PET-OMat-S (machine-learned potential) gives RuBiFe2O6 [R3] (remark: not the ground state) a K_0 of 127 GPa.
PET-OMat-S (machine-learned potential) gives GaInN2 [R-3m] a K_0 of 173 GPa.
MACE-MPA-0 (machine-learned potential) predicts that InGa3As4 [Cm] has a K_0 of 56 GPa.
rSCAN predicts that half-Heusler TiNiGe [F-43m] has a K_0 of 162 GPa.
PBEsol gives LiRuZn2 [Fm-3m] a K_0 of 124 GPa.
PBE gives Sc2BiAlO6 [R3] a K_0 of 158 GPa.
In the lab, C (Fd-3m) shows a bulk modulus of 443 GPa (diamond, 298 K). WC gives C [Fd-3m] a K_0 of 429 GPa.
PBEsol predicts that SiSn [P63/mmc] has a K_0 of 62 GPa.